Formula, Space group, System, Theory, Remark, Result
"ZnTe:Na (F-43m, N_Na = 2.8×10²⁰ cm⁻³, 1.56% of Zn sites)", -, "periodic array of neutral dopants, at the undoped r2SCAN+rVV10 lattice, no spin-orbit coupling", LAK on r2SCAN geometries, not checked against measurements, no. of itinerant holes per dopant atom 1
Ti5Si3, P6_3/mcm, "vacancy-assisted K migration, on Ti's site, paired with a vacancy of Ti", r2SCAN meta-GGA, this method missed its lab check, extrinsic diffusion activation energy (fixed vacancy concentration) 2.44 eV
zinc-blende GaAs, F-43m, "Ga on As's site next to O on As's site, charge 0, spin 1/2, about C1 symmetry, nucleus: Ga with 3 As at 2.46 to 2.50 Å and 1 Ga at 2.49 Å, 2.49 Å from the atom with the most spin", PBEsol on HSE06 geometries, -, Voronoi spin population of the atom 0.074 electrons
PtSe2/CuGaP2Se6 heterostructure (monolayer on polar monolayer), -, "√3×√3 on 1×1 cells, rotated by 30°, the polar layer strained to fit, as the polar layer's dipole switches from away from PtSe2 to toward it", HSE06-D3(BJ) on r2SCAN+rVV10 geometries, not checked against measurements, change in electrostatic potential difference (top vacuum minus bottom vacuum) 0.765 V